Simulation summary

Crystal, System, Functional, Remark, net number of Rh atoms deposited per unit area per cycle at 200 °C [atoms/nm²], net number of Rh atoms deposited per unit area per cycle at 300 °C [atoms/nm²], net number of Rh atoms deposited per unit area per cycle at 400 °C [atoms/nm²]
"thermal ALD of Rh on Rh(100) from Rh(acac)(cod), then O2", "doses: 10 Pa for 2 s then 100 Pa for 10 s, with 5 s purges, acac: acetylacetonate, cod: 1,5-cyclooctadiene", a mean-field microkinetic model on rev-vdW-DF2 (worse than guessing on published processes), "this model missed its lab check; the model has no sink for the precursor's carbon, so any that stays limits growth; saturation is unsure, as dense layers rebuild the surface; self-limited growth", 1.3, 1.1, 1.1